First-principles data

amorphous In-Zn-O with In:Zn = 1:2, In atom (neighbours O at 2.11, 2.11, 2.14, 2.15 and 2.28 Å; nearest metal Zn at 3.05 Å; 2.43 Å from the defect) at an O vacancy (charge +2; the missing O was bonded to 2 In and 2 Zn; nearest metals In at 2.4 Å, In at 2.4 Å, Zn at 2.5 Å, Zn at 2.5 Å and Zn at 2.8 Å) / r2SCAN (remark: not checked against measurements; a learned potential made the glass; includes a lasting rearrangement of the glass; without the cell's charged background, about 0.2 eV higher per unit of positive charge; with the core hole its sign may differ) / initial-state indium 1s core-electron binding energy minus its mean value in the film without defects: 0.41 eV / change in the atom's initial-state In 1s binding energy on introducing the defect: 0.35 eV
Cl-covered monoclinic HfO$_2$($\bar{1}$11), 9.2 Cl atoms/nm², reaction Hf* + 4 Cl* + dmpe(g) → Hf vacancy + HfCl4(dmpe)(g) (dmpe = 1,2-bis(dimethylphosphino)ethane) at a top Hf atom (originally bonded to 4 O and 3 Cl), 1.31 nm² surface cell / RPBE//r2SCAN+rVV10 (remark: not checked against measurements; includes the strain of a crowded layer; may include a rearrangement of the surface) / energy change of the overall reaction per etched atom: -3.43 eV
zinc-blende gallium phosphide (space group F$\bar{4}$3m, #216), Hg substitutional on Ga (Hg$_\text{Ga}$), charge 0, spin 1/2, about Cs symmetry, nucleus: P with 4 Ga at 2.35 to 2.37 Å, 3.76 Å from the atom with the most spin / HSE06 (remark: probably depends on the cell's size; sensitive to the k-mesh; the isotropic part lacks core polarization) / A$_{iso}$(³¹P): 12.0 MHz / dipolar ³¹P hyperfine coupling T (A∥ = A$_{iso}$ + 2T): 13.0 MHz
alpha-alumina, Ga-N pair (Ga$_\text{Al}$–N$_\text{O}$), q = -1, point group C1 / RPBE at r2SCAN's lattice / mean N–Al distance (defect N to 2 Al neighbours): 1.849 Å